{"compound": "InGa3Se3S", "space_group": "P3m1", "system": "Cd substituting for Ga (site 1 of 3), 16.7% Cd", "method": "PBE+rVV10L", "calculated energy gap between occupied and unoccupied states [eV]": 0.000}
{"compound": "AlGaIn5N7", "space_group": "No. 8", "system": "Si(N) center (site 2 of 7), substitution level 1/21", "method": "HSEsol", "calculated energy gap between occupied and unoccupied states [eV]": 0.000}